Computed values

r2SCAN meta-GGA run on BaSrMgAs2 in Cmc21 finished: V/N = 30.6 Å3/atom
r2SCAN meta-GGA run on CuZnInSe₃ in No. 8 finished: mean In-site bond distance (CN = 4) = 2.612 angstrom